Calculated properties

rhombohedral Mo3Se3I [R-3, #148], neutral iodine-on-molybdenum antisite (IMo), 28-atom supercell; DFT-r2SCAN; density of states within about 0.4 eV of the Fermi energy: 0.375 states/eV per atom
hexagonal Ba3Sr3Ca [P63/m, #176]; vdW-DF-cx; density of states within about 0.4 eV of the Fermi energy: 1.297 states/eV per atom